ottemannite (tin sesquisulfide) (space group No. 62)
functional: the study of doping limits (r2SCAN+rVV10, against HSE06's band edges)
p-type dopability limit above the valence band edge: -0.04 eV
CBM energy minus n-type Fermi-level pinning energy: -0.08 eV
lower of the two doping limits, each measured into the gap from its band edge: -0.08 eV

ScGeTe₃ (space group No. 148)
functional: the study of doping limits (r2SCAN+rVV10, against HSE06's band edges)
p-type dopability limit above the valence band edge: 0.04 eV

rhombohedral thulium carbodiimide
functional: the study of doping limits (r2SCAN+rVV10, against HSE06's band edges)
p-type dopability limit above the valence band edge: 1.89 eV
CBM energy minus n-type Fermi-level pinning energy: 0.87 eV
larger of the n-type and p-type doping limits: 1.89 eV

YBiO₄ (space group No. 13)
functional: the study of doping limits (r2SCAN, against HSE06's band edges)
p-type dopability limit above the valence band edge: 1.22 eV
CBM energy minus n-type Fermi-level pinning energy: -0.25 eV

monoclinic germanium phosphide (space group No. 12)
functional: the study of doping limits (r2SCAN+rVV10, against HSE06's band edges)
p-type dopability limit above the valence band edge: -0.34 eV
CBM energy minus n-type Fermi-level pinning energy: 0.13 eV

RhAs2 (space group P21/c)
functional: the study of doping limits (r2SCAN, against HSE06's band edges)
p-type dopability limit above the valence band edge: -0.95 eV
CBM energy minus n-type Fermi-level pinning energy: -0.89 eV
larger of the n-type and p-type doping limits: -0.89 eV

CoSc₇Br₁₂ (space group No. 148)
functional: the study of doping limits (r2SCAN+rVV10, against HSE06's band edges)
p-type dopability limit above the valence band edge: -0.66 eV

Zn2TeS (space group I-42d)
functional: the study of doping limits (r2SCAN+rVV10, against HSE06's band edges)
p-type dopability limit above the valence band edge: -0.43 eV
CBM energy minus n-type Fermi-level pinning energy: 0.33 eV
lower of the two doping limits, each measured into the gap from its band edge: -0.43 eV

ErY₃Ti₄Si₂O₁₈ (space group No. 4)
functional: the study of doping limits (r2SCAN, against HSE06's band edges)
p-type dopability limit above the valence band edge: 1.41 eV

Na₂SrI₄ (space group No. 65)
functional: the study of doping limits (r2SCAN+rVV10, against HSE06's band edges)
p-type dopability limit above the valence band edge: 0.95 eV
CBM energy minus n-type Fermi-level pinning energy: 0.11 eV

BiGeTe₃ (space group No. 162)
functional: the study of doping limits (r2SCAN+rVV10, against HSE06's band edges)
p-type dopability limit above the valence band edge: -0.33 eV

GeCl (space group No. 166)
functional: the study of doping limits (r2SCAN+rVV10, against HSE06's band edges)
p-type dopability limit above the valence band edge: -0.16 eV

ScInTe3 (space group R3m)
functional: the study of doping limits (r2SCAN+rVV10, against HSE06's band edges)
p-type dopability limit above the valence band edge: -0.25 eV
CBM energy minus n-type Fermi-level pinning energy: 0.13 eV

K₂CdGeTe₄ (space group No. 121)
functional: the study of doping limits (r2SCAN, against HSE06's band edges)
p-type dopability limit above the valence band edge: 0.25 eV
CBM energy minus n-type Fermi-level pinning energy: -0.09 eV

calcium ferrite-type NaScTiO₄
functional: the study of doping limits (r2SCAN+rVV10, against HSE06's band edges)
p-type dopability limit above the valence band edge: 2.30 eV
CBM energy minus n-type Fermi-level pinning energy: 0.49 eV
lower of the two doping limits, each measured into the gap from its band edge: 0.49 eV

ZnHfN2 (space group Pna21)
functional: the study of doping limits (r2SCAN, against HSE06's band edges)
p-type dopability limit above the valence band edge: 1.50 eV
CBM energy minus n-type Fermi-level pinning energy: 0.95 eV

Sr4Zr3O10 (space group Pbca)
functional: the study of doping limits (r2SCAN, against HSE06's band edges)
p-type dopability limit above the valence band edge: 1.14 eV

BaGeTeO₆ (space group No. 149)
functional: the study of doping limits (r2SCAN, against HSE06's band edges)
p-type dopability limit above the valence band edge: 1.96 eV
CBM energy minus n-type Fermi-level pinning energy: 0.57 eV

α-bismuth(III) telluride
functional: the study of doping limits (r2SCAN+rVV10, against HSE06's band edges)
p-type dopability limit above the valence band edge: -0.15 eV
CBM energy minus n-type Fermi-level pinning energy: -0.02 eV

RbSn₃As₃ (space group No. 62)
functional: the study of doping limits (r2SCAN+rVV10, against HSE06's band edges)
p-type dopability limit above the valence band edge: -0.47 eV
CBM energy minus n-type Fermi-level pinning energy: -0.16 eV

Ga₂SiTe (space group No. 115)
functional: the study of doping limits (r2SCAN+rVV10, against HSE06's band edges)
p-type dopability limit above the valence band edge: 0.18 eV
CBM energy minus n-type Fermi-level pinning energy: -0.19 eV

double perovskite Ca₂ScSbO₆
functional: the study of doping limits (r2SCAN, against HSE06's band edges)
p-type dopability limit above the valence band edge: 1.57 eV
CBM energy minus n-type Fermi-level pinning energy: 1.61 eV

Na₂BeSiO₄ (space group No. 29)
functional: the study of doping limits (r2SCAN, against HSE06's band edges)
p-type dopability limit above the valence band edge: 1.21 eV
CBM energy minus n-type Fermi-level pinning energy: 1.22 eV

Zn₃GaO₃N (space group No. 156)
functional: the study of doping limits (r2SCAN, against HSE06's band edges)
p-type dopability limit above the valence band edge: 2.29 eV
CBM energy minus n-type Fermi-level pinning energy: -0.80 eV

CaMg₂As₂ (space group No. 164)
functional: the study of doping limits (r2SCAN+rVV10, against HSE06's band edges)
p-type dopability limit above the valence band edge: -0.48 eV
CBM energy minus n-type Fermi-level pinning energy: -0.186 eV

scheelite-type dysprosium niobate
functional: the study of doping limits (r2SCAN, against HSE06's band edges)
p-type dopability limit above the valence band edge: 1.37 eV

Ba₃As₄ (space group No. 43)
functional: the study of doping limits (r2SCAN+rVV10, against HSE06's band edges)
p-type dopability limit above the valence band edge: -0.27 eV
CBM energy minus n-type Fermi-level pinning energy: -0.55 eV

YScO2(O2) (space group Cm)
functional: the study of doping limits (r2SCAN, against HSE06's band edges)
p-type dopability limit above the valence band edge: 0.22 eV

GaSnSbO₆ (space group No. 102)
functional: the study of doping limits (r2SCAN, against HSE06's band edges)
p-type dopability limit above the valence band edge: 2.26 eV
CBM energy minus n-type Fermi-level pinning energy: -0.28 eV

chalcopyrite magnesium silicon phosphide (space group No. 122)
functional: the study of doping limits (r2SCAN+rVV10, against HSE06's band edges)
p-type dopability limit above the valence band edge: 0.30 eV
CBM energy minus n-type Fermi-level pinning energy: -0.46 eV

Ba₂TiSnO₆ (space group No. 225)
functional: the study of doping limits (r2SCAN, against HSE06's band edges)
p-type dopability limit above the valence band edge: 0.94 eV
CBM energy minus n-type Fermi-level pinning energy: 0.89 eV
lower of the two doping limits, each measured into the gap from its band edge: 0.89 eV

Mg2CdTeSe2 (space group P3m1)
functional: the study of doping limits (r2SCAN+rVV10, against HSE06's band edges)
p-type dopability limit above the valence band edge: -0.55 eV
CBM energy minus n-type Fermi-level pinning energy: -0.05 eV